First-principles data

Task: estimate the HSE result for the O_N defect in h-BN (space group P6_3/mmc) (at the measured lattice, charge 0, spin 1/2, about Cs symmetry, nucleus: N with 3 B at 1.44 to 1.45 Å, 3.9 Å from the atom with the most spin, mean of 2 alike).
Answer: ¹⁴N Fermi contact hyperfine constant 1.67 MHz, b(¹⁴N) in A∥ = a + 2b 0.23 MHz, C_Q(¹⁴N) -0.06 MHz, atomic spin population (Voronoi partitioning) 0.005 electrons, local s-channel spin population (PAW-sphere projection) 0.001 electrons and site-projected net spin of p character (PAW sphere) 0.002 electrons

Task: estimate the RPBE ΔSCF on r²SCAN+rVV10 geometries result for a Cl atom (bonded to Si, and to Mo of the surface; one of 4 alike) of intact adsorbed Si2Cl6 on bare Mo(110) (coverage 0.89 per nm²) (remark: its lab check passed, but had no case like this; at best metastable, as a reacted form is lower).
Answer: Cl 2p3/2 core-level binding energy (CLBE, Fermi-level reference, aligned to one measured peak) 200.47 eV

Q: What does rev-vdW-DF2 give for c-[CH(O)CHCHCHCHCH]* + O* → c-[CCHCH(O)CHCHCH]* + OH* on Ir(111) (remark: not checked against measurements)?
A: The reaction energy relative to isolated adsorbed species, without coadsorbate interactions is 0.80 eV.

Q: What does ωB97M-V//ωB97X-D3(BJ) give for the gas-phase abstraction Ga(C2H5)3 + OH → Ga(C2H4)(C2H5)2 + H2O (remark: this method missed its lab check on activation energies)?
A: The activation enthalpy ΔH‡ at 298 K for the doublet pathway from isolated reactants is -117.4 kJ mol⁻¹.

Task: estimate the r²SCAN result for ordinary Si–Si bond in the vicinity of the Si(001)/SiO2 interface (0.2 Å into the amorphous SiO2 from interface 2, total charge 0, reaction: Si-Si + NH3 → Si-NH2 + H-Si) (remark: one path at one site in one model; the bonds that change differ from those named; not checked against measurements).
Answer: forward energy barrier 2.92 eV, reverse barrier 0.82 eV and reaction energy (negative = exothermic) 2.10 eV

Q: What does PBE0-D3(BJ)//ωB97X-D3(BJ) give for the gas-phase dissociative ionization e⁻ + ZnEt(OSiH3) → ZnEt⁺ + SiH3O + 2 e⁻ (remark: not checked against measurements)?
A: The thermodynamic energy threshold E_thr at 0 K is 11.41 eV.

Task: estimate the DD-PBE0 on HSE06 geometries result for a N_O-C_Si pair in quartz (SiO2) (space group P3_221) (defect charge 0, electron spin 1/2, point symmetry ~C1).
Answer: total spin population on the C atoms -0.01 electrons, total spin population on the N atoms 0.89 electrons, total spin population on the O atoms 0.11 electrons and total spin population on the Si atoms 0.01 electrons

Task: estimate the B3LYP-D4/C-PCM with 12 explicit outer waters result for [RuF(OH)2(H2O)3] in water (octahedral, S = 1/2).
Answer: mean Ru–F bond distance 2.077 Å, average Ru–O(hydroxide) bond length 1.979 Å, average Ru–OH₂ bond length 2.115 Å, number of H-bonds donated by the solute to the outer waters 8 and number of solute–outer water hydrogen bonds with the solute as acceptor 5

Q: What does transition-state theory on r²SCAN+rVV10 give for the reaction N-H* + SiHCl3 → N-SiHCl2* + HCl on amorphous Si2N2O with 1.7 NH2, 3.4 OH and 3.4 NH per nm² (1.18 nm² cell, gas at 10 Pa) (remark: this method missed its lab check on sticking probabilities; includes a surface proton's move; its edge-sharing tetrahedra may be unusually reactive; one patch of a glass that a learned potential made; the product isn't quite the equation's; the slab has a lower form; with estimated vibrations)?
A: The log10 of the net rate per site in s⁻¹ at 150 °C, for this reaction in the absence of competing ones is -1.3, the log10 of the net rate per site in s⁻¹ at 250 °C, for this reaction in the absence of competing ones is -1.2, the log10 of the net rate per site in s⁻¹ at 350 °C, for this reaction in the absence of competing ones is -1.1 and the log10 of the net rate per site in s⁻¹ at 450 °C, for this reaction in the absence of competing ones is -1.0.

Q: What does DD-RSH-CAM give for the C_O defect in periclase (MgO) (remark: the carriers may be the host's own; a charge may not be stable; a further charge may be stable)?
A: The q_max (stable charge states) is 6 e.

Q: What does r²SCAN+rVV10 give for Ir_6 cluster on uncovered β-Si3N4(0001) (remark: the surface is metastable, as it has a lower form; this method missed its lab check; reactions weren't searched for, so a lower one may exist)?
A: The energy of the surface-bond-breaking configuration relative to the lowest-energy intact configuration is 0.01 eV.

Q: What does HSE give for diffusion of the O vacancy in bulk monoclinic ZrO2 (with charge +2) (remark: not checked against measurements; no finite-size charge correction)?
A: The energy barrier for migration is 0.75 eV.

Task: estimate the harmonic transition-state theory on r²SCAN+rVV10//rev-vdW-DF2 result for SiH3I(ads) → SiH3(ads) + I(ads) on Ti5Si3(0001) with mixed Si/Ti termination (remark: the same calculation in rev-vdW-DF2 missed its lab check on barriers; run without spin, with rev-vdW-DF2's change with spin added; the program warned about an electronic state; an adsorbate has partly split; it probably has a faster way to split).
Answer: lg(k_fwd/s⁻¹) at 200 °C 6.8, lg(k_fwd/s⁻¹) at 300 °C 7.7 and lg(k_fwd/s⁻¹) at 400 °C 8.4

Task: estimate the r²SCAN-D4//ωB97X-D3(BJ) result for gaseous SiFI (name: fluoroiodosilylene) (remark: this method's mean absolute error is over its lab check's limit).
Answer: VIE 9.42 eV

Q: What does PBE0-D3(BJ)//ωB97X-D3(BJ) give for the gas-phase reaction RuO4 + cyclo[NHSiH2NHSiH2] → RuO3(cyclo[NSiH2NHSiH2])(OH) (second reactant: a molecular model of a silazane ring of two Si; surface modeled: silicon nitride) (remark: not checked against measurements; a structure keeps a stray imaginary mode; spin-contaminated)?
A: The enthalpic barrier at 298 K from infinitely separated reactants along the singlet reaction path is 122.4 kJ mol⁻¹.

Q: What does HSE give for the Er_Hf defect in baddeleyite-type HfO2 (Δμ_i = 0 for all elements, relative to the elemental phases) (remark: a hybrid suits this metal reservoir poorly; the guest's 4f shell is frozen; not checked against measurements)?
A: The formation energy for E_F in the middle of the band gap is 1.04 eV, the stable charge state q at midgap E_F is -1 e, the formation energy at the VBM for charge state +1 is 2.29 eV and the formation energy at the VBM for charge state -1 is 3.88 eV.

Q: What does PBEsol on rescaled r²SCAN geometries give for a freestanding 1.1-nm-thick (100)-oriented thin film of CoSi (space group P2_13) (20 atomic planes, top and bottom Co/Si-terminated and truncated 0.87 Å above the next Co/Si plane, ordered O adatoms on the top face at a coverage of 5.2 nm⁻², 300 K, in-plane transport along the better-conducting <100> axis) (remark: not checked against measurements; for the clean film: functionals differ widely on its moments)?
A: The ballistic conductance normalized to the clean-film value in the same crystallographic direction is 0.727.

Q: What does rev-vdW-DF2 on r²SCAN+rVV10 geometries give for the reaction Si-CH3 + HBr → Si-Br + CH4 of one molecule with one Si-CH3 bond in OSG (SiCOH) with two methyl groups per three Si atoms (modeled as Si27C18O45H54) (for one 1.85 Å Si–C bond selected for low transition-state energy, attacked Si coordinated by 3 O and 1 C, leaving C by 3 H and 1 Si, at 110°, 111° and 112° to the breaking bond) (remark: the same calculation in r2SCAN+rVV10 missed its lab check on reaction energies; the glass is a bond-switching model)?
A: The net reaction energy (zero at infinitely separated molecule and glass, byproduct evolved as free gas, exothermic negative) is -1.02 eV.

Q: What does ωB97M-V//ωB97X-D3(BJ) give for the gas-phase ion-pair formation e⁻ + MoOCl(OMe) → MoOCl⁻ + OCH3⁺ (rearranged) + e⁻ (remark: not checked against measurements; a ground state's spin is unsure)?
A: The thermodynamic energy threshold E_thr at 0 K is 9.71 eV.

Q: What does RPBE//r²SCAN+rVV10 give for the reaction H2S(g) → S(surface) + H2(g) on clean Ru(0001) surface after uptake of 15.9 S atoms/nm² (surface area of 0.76 nm² per cell) (remark: r2SCAN+rVV10 missed its lab check; a rebuilt layer, which a real surface needn't reach)?
A: The integral reaction energy at this coverage, averaged from zero coverage is -0.63 eV.

Q: What does rev-vdW-DF2 give for the step H2O* + I* → HI* + OH* on NbSi2(10-12) with Si termination (remark: not checked against measurements)?
A: The reaction energy relative to isolated adsorbed species, without coadsorbate interactions is 0.53 eV.

Q: What does B2GP-PLYP-D3(BJ)//ωB97X-D3(BJ) give for the gas-phase dissociative ionization e⁻ + NiS → Ni⁺ + S + 2 e⁻ (remark: not checked against measurements)?
A: The thermodynamic energy threshold E_thr at 0 K is 10.77 eV.

Q: What does transition-state theory on rev-vdW-DF2//r²SCAN+rVV10 give for the reaction Mo(MeCp)(CO)2(NO) → O* + C8H7MoNO2* (Mo(MeCp)(CO)2(NO) = dicarbonyl(methylcyclopentadienyl)(nitrosyl)molybdenum) at a full inhibitor layer of butanethiol (bound by BuSH → C4H9S* + ½ H2; 5.6 per nm²) on bare TiN(100) (1.78 nm² cell, gas at 10 Pa) (remark: not checked against measurements; a structure isn't fully relaxed; from a constrained structure, not a true saddle; the final products' energy is unknown; the inhibitors move aside, over an unknown barrier; the reference layer relaxed to a lower form; the top may be a constrained point on the way into the layer; with estimated vibrations)?
A: The log10 of the net rate per site in s⁻¹ at 150 °C, for this reaction in the absence of competing ones is -73.7, the log10 of the net rate per site in s⁻¹ at 250 °C, for this reaction in the absence of competing ones is -60.3 and the log10 of the net rate per site in s⁻¹ at 350 °C, for this reaction in the absence of competing ones is -51.2.

Q: What does ωB97M-V//ωB97X-D3(BJ) give for the gas-phase dissociative electron attachment e⁻ + GeF2Cl → GeFCl + F⁻ (remark: not checked against measurements)?
A: The thermodynamic energy threshold E_thr at 0 K is -0.37 eV.

Task: estimate the r²SCAN-D4/SMD//B3LYP-D4 result for the aqueous cleavage of the Si-O bond of Si(C3H7)(OH)2-OSiH3 (a cluster model of a low-k film or a silane's monolayer) by water (associative mechanism, in pure water, 3 extra water molecules treated explicitly) (remark: this method missed its lab check; the change with temperature is unreliable).
Answer: lg(k/s⁻¹) per bond from Eyring theory in pure H2O at 80 °C -3.6 and lg(k/s⁻¹) per bond from Eyring theory in pure H2O at 160 °C -2.4

Task: estimate the r²SCAN result for an interstitial O2 molecule in amorphous In-Ga-Zn oxide (In:Ga:Zn = 2:1:1) (at a site beside a void where it rests at charge 0 as a triplet O2 molecule, with O bonded to In at 2.54 Å, In at 2.57 Å, and O bonded to no metal) (remark: a learned potential made the glass; not checked against measurements, and a related check on crystals missed; one site in one model; includes a lasting rearrangement of the glass).
Answer: charge-state transition level (0/2-) under the CBM 0.67 eV and charge-state transition level (-/2-) under the CBM 0.53 eV

Q: What does r²SCAN molecular dynamics give for one impact of a neutral 15 eV He atom on bare (100) face of W (θ = 0° from the surface normal, impact parameters b_1 = 1.46 Å and b_2 = 1.59 Å (both top-layer W), T_slab = 0 K, depth = 0 at the topmost host atom, negative above) (remark: one trajectory, not a mean)?
A: The projectile kinetic energy at 17.8 fs is 1.40 eV, the projectile kinetic energy at 18.4 fs is 1.84 eV, the projectile kinetic energy at 37 fs is 3.76 eV, the projectile kinetic energy at 56.4 fs is 2.02 eV, the projectile kinetic energy at 70.9 fs is 6.24 eV and the projectile kinetic energy at 84.9 fs is 7.48 eV.

Q: What does r²SCAN+rVV10 give for a 5-layer stack of InSe in AbbA BccB CaaC AbbA BccB stacking (sites lettered from the bottom, anions in capitals) (remark: not checked against measurements)?
A: The V_5 − V_4 (mean electrostatic potential at each layer's atoms, layers numbered from the bottom) is -15.5 mV and the interlayer electron transfer from layer 4 up to layer 5 is 0.42 ×10¹² cm⁻².

Q: What does scalar-relativistic r²SCAN give for the Te + Au system (two neutral atoms in free space) (lowest-energy state found, classical scattering from the repulsive branch, Au incident on Te at rest, as a function of laboratory energy) (remark: not checked against measurements)?
A: The nuclear stopping cross-section ε_n at an incident energy of 254 eV is 699 eV Å², the nuclear stopping cross-section ε_n at an incident energy of 763 eV is 1410 eV Å², the nuclear stopping cross-section ε_n at an incident energy of 2544 eV is 2730 eV Å² and the nuclear stopping cross-section ε_n at an incident energy of 7631 eV is 4600 eV Å².

Q: What does ωB97M-V//ωB97X-D3(BJ) give for the gas-phase dissociative electron attachment e⁻ + MoMeF5 → MoMeF4 + F⁻ (remark: not checked against measurements)?
A: The thermodynamic energy threshold E_thr at 0 K is -0.23 eV.

Q: What does r²SCAN give for a Zn atom (bonded to 4 O; 2.44 Å from the defect) at interstitial H (charge +1; as a hydroxyl; nearest metals Zn at 2.4 Å, Zn at 2.4 Å, In at 2.6 Å, Zn at 2.7 Å and In at 2.9 Å) in amorphous InGaZnO4 (cooled at 3 K/ps) (remark: such values missed their lab check; a learned potential made the glass)?
A: The zinc-67 quadrupolar coupling C_Q is -16.6 MHz and the EFG asymmetry parameter η is 0.51.

Task: estimate the r²SCAN result for Si-doped β-Ga2O3 (C2/m, 1.67% of Ga sites substituted, 6.3×10²⁰ cm⁻³) (neutral dopant in a periodic supercell, site coordinated by 4 O, undoped r2SCAN lattice parameters, without SOC) (remark: the same calculation in HSE06 missed its lab check).
Answer: calculated electron-induced band gap change in the pristine host (jellium model, equal carrier density) -0.008 eV, increase in the optical gap ΔE_g,opt (undoped host, equal electron density in jellium) 0.840 eV, electron effective mass from the plasma frequency (undoped host in jellium, same n) 0.389 mₑ and unscreened ħω_p (undoped host, same electron count, jellium background) 1.50 eV